Calculated properties

Calculations on orthorhombic zirconium gallium germanide Zr2GaGe3 (Amm2) with r2SCAN meta-GGA yield an average Zr Bader charge of 1.43 e, an average Ga Bader charge of -0.25 e and an average Ge Bader charge of -0.87 e. With r2SCAN meta-GGA, we obtain for tetragonal yttrium platinum phosphide Y2Pt4P3 (I-4m2) an average Y Bader charge of 1.87 e, an average Pt Bader charge of -0.71 e and an average P Bader charge of -0.30 e. With r²SCAN+rVV10, we obtain for tetragonal cesium gold selenide CsAuSe2 (P4/mbm) an average Cs Bader charge of 0.79 e, an average Au Bader charge of 0.11 e and an average Se Bader charge of -0.45 e. With r2SCAN meta-GGA, we obtain for tetragonal Sc-Zr-Ru compound ScZr5Ru4 (P4/mmm) an average Sc Bader charge of 0.94 e, an average Zr Bader charge of 1.12 e and an average Ru Bader charge of -1.64 e. Calculations on monoclinic YTiO3Br (C2/m) with r2SCAN meta-GGA yield an average Y Bader charge of 2.22 e, an average Ti Bader charge of 2.34 e, an average O Bader charge of -1.27 e and an average Br Bader charge of -0.75 e. With r2SCAN meta-GGA, we obtain for YSc2Mg2 (Cmcm) an average Y Bader charge of 0.83 e, an average Sc Bader charge of 0.59 e and an average Mg Bader charge of -0.88 e. Calculations on monoclinic YbTcSi2O7 (C2) with r2SCAN meta-GGA yield an average Yb Bader charge of 1.98 e, an average Tc Bader charge of 2.01 e, an average Si Bader charge of 3.32 e and an average O Bader charge of -1.52 e. Calculations on tetragonal Ca5Ge2As (I4/mcm) with r2SCAN meta-GGA yield an average Ca Bader charge of 1.31 e, an average Ge Bader charge of -1.96 e and an average As Bader charge of -2.23 e.